r²SCAN0 predicts that trigonal In3PAsSb in P3m1, No. 156 has a calculated bandgap energy of 0.8 eV.

SevenNet-0+D3(BJ) (machine-learned potential) gives tetragonal TaAs in I41md, No. 109 (biaxial ε_∥ = -2.25%, (001) plane) a min. optical phonon freq. at Γ (imag. as negative) of 86.63 1/cm.